Calculated properties

formula  symmetry  system  theory  result
Mg4La2PtPd  Amm2  (010) surface, 8.5 Å film  r²SCAN+D3(BJ)+SOC  density of states within about 0.2 eV of the Fermi energy 0.715 states/eV per atom
LaScZnIn  P4₂/mmc  -  DFT-HSE06  density of states within about 0.4 eV of the Fermi energy 0.675 states/eV per atom; highest zone-center phonon frequency of the computed cell 182.9 1/cm